Computed values

Ta_Ge in ordered GeSe0.75S0.25 (space group P-1) (at the 2i position of the ordered alloy, a site surrounded by 1 S and 2 Se atoms at 2.53 Å on average) was studied in DD-RSH-CAM, where its zero-phonon line energy E_ZPL for capture of a hole by the defect with charge 0 equals 0.72 eV, its Franck–Condon shift for hole capture at charge 0 equals 0.24 eV, its mean phonon energy ħω for hole capture at q = 0 equals 16 meV, its classical activation energy for non-radiative capture of a hole by the defect with charge 0 equals 0.24 eV, its emission peak energy for radiative hole capture in charge state 0 equals 0.48 eV and its photoluminescence linewidth at 300 K for recombination of a valence-band hole with the defect in charge state 0 equals 0.27 eV. Within HSE06, Ce on the Ge site in zinc-blende Ge₀.₅Si₀.₅ (remark: a charge may not be stable; not converged with the cell's size; not checked against measurements) is found to have a zero-phonon line for electron capture in charge state 0 of 0.71 eV, a reorganization energy for electron capture by the q = 0 defect of 0.23 eV, an average vibrational quantum for electron capture by a centre of charge 0 of 23 meV, a lower limit on the Huang–Rhys factor for electron capture by a center of charge 0 of 9.8, a classical activation energy for non-radiative electron capture by a centre of charge 0 of 0.24 eV and a PL peak position for radiative electron capture by the 0 charge state of 0.48 eV. Within DD-RSH-CAM, Sb_Al in luzonite-type Ga0.75Al0.25As (atomically ordered alloy) is found to have a zero-phonon line energy E_ZPL for capture of a hole by the defect with charge +1 of 0.97 eV, a Franck–Condon shift for hole capture at charge +1 of 0.20 eV, a mean phonon energy ħω for hole capture at q = +1 of 25 meV, a lower bound on the HR factor for hole capture at charge +1 of 8.0, a classical activation energy for non-radiative capture of a hole by the defect with charge +1 of 0.75 eV and an emission peak energy for radiative hole capture in charge state +1 of 0.77 eV. Within HSE06, Pd_Ge in α-quartz GeO2 is found to have a zero-phonon line energy E_ZPL for capture of a hole by the defect with charge -1 of 2.93 eV, a Franck–Condon shift for hole capture at charge -1 of 1.02 eV, a mean phonon energy ħω for hole capture at q = -1 of 64 meV, a classical activation energy for non-radiative capture of a hole by the defect with charge -1 of 0.89 eV, an emission peak energy for radiative hole capture in charge state -1 of 1.91 eV and a photoluminescence linewidth at 300 K for recombination of a valence-band hole with the defect in charge state -1 of 0.65 eV. Interstitial Pd in rhombohedral Bi2Se3 (space group R-3m) was studied in DD-RSH-CAM (remark: a lower state may be missing; this method missed its lab check on levels), where its zero-phonon line energy E_ZPL for capture of a hole by the defect with charge 0 equals 0.56 eV and its Franck–Condon shift for hole capture at charge 0 equals 0.72 eV. Within r²SCAN with HSE06 band edges, Ag_i in Aurivillius-phase SrBi2Ta2O9 (space group Cmc2_1) (remark: a lower state may be missing; a charge may not be stable) is found to have a zero-phonon line for electron capture in charge state +2 of 2.55 eV, a reorganization energy for electron capture by the q = +2 defect of 1.15 eV, an average vibrational quantum for electron capture by a centre of charge +2 of 51 meV, a classical activation energy for non-radiative electron capture by a centre of charge +2 of 0.42 eV and a free-to-bound emission linewidth at 300 K (electron capture in charge state +2) of 0.66 eV. Within HSE06, C on Mg's site in MgZn7Se8 (space group F-43m) (an ordered alloy) is found to have a zero-phonon line for electron capture in charge state +2 of 1.51 eV, a reorganization energy for electron capture by the q = +2 defect of 0.74 eV, an average vibrational quantum for electron capture by a centre of charge +2 of 18 meV, a lower limit on the Huang–Rhys factor for electron capture by a center of charge +2 of 40.9, a classical activation energy for non-radiative electron capture by a centre of charge +2 of 0.20 eV and a PL peak position for radiative electron capture by the +2 charge state of 0.77 eV. Within DD-RSH-CAM, Re_Zr in ordered Hf0.5Zr0.5O2 (space group Cmmm) is found to have a zero-phonon line for electron capture in charge state +1 of 3.61 eV, a reorganization energy for electron capture by the q = +1 defect of 1.17 eV, an average vibrational quantum for electron capture by a centre of charge +1 of 87 meV, a lower limit on the Huang–Rhys factor for electron capture by a center of charge +1 of 13.4, a classical activation energy for non-radiative electron capture by a centre of charge +1 of 1.28 eV and a PL peak position for radiative electron capture by the +1 charge state of 2.44 eV.